Calculated properties

Q: What does r²SCAN+rVV10 give for Im-3m W(110) on 4H SiC(10-10)?
A: The shortest distance across is 2.07 Å and the interface dipole is 0.176 eV.

Task: estimate the r²SCAN+rVV10 result for 1L-WS₂ contacted by Ca₂N.
Answer: unrelaxed work of separation 1.40 J/m², spacing 2.59 Å, work function of the contact 3.57 eV and change of vacuum level on adding the sheet 0.817 eV

Q: What does r²SCAN+rVV10 give for CaS(100) covered by RbF(100), fit 2?
A: The work of separation is 0.299 J/m², the shortest distance across is 2.29 Å and the interface dipole is -1.96 eV.

Q: What does r²SCAN+rVV10 give for Ta(111) covered by Ta₂C(0001)?
A: The work of separation is 4.56 J/m², the shortest distance across is 2.59 Å and the contact potential is 1.11 eV.

Q: What does r²SCAN+rVV10 give for Mg₂Ge(110) covered by AlSb(110)?
A: The work of separation is 1.55 J/m², the shortest distance across is 2.52 Å and the interface dipole is 0.603 eV.

Task: estimate the r²SCAN+rVV10 result for NbIr₃(100) covered by RuO₂(110), fit 2.
Answer: work of separation 3.68 J/m², shortest distance across 1.85 Å and contact potential 0.465 eV

Task: estimate the r²SCAN+rVV10 with HSE06 band edges result for WSe₂(0001) on top of hexagonal BN(0001).
Answer: valence offset (film less substrate) 1.67 eV and conduction offset (film less substrate) -2.43 eV

Task: estimate the r²SCAN+rVV10 with HSE06 band edges result for LiCl(100) covered by YZn(100), fit 2 (remark: this method failed a lab check: a barrier's change between two metals on one substrate).
Answer: electron barrier 2.42 eV and hole barrier 5.48 eV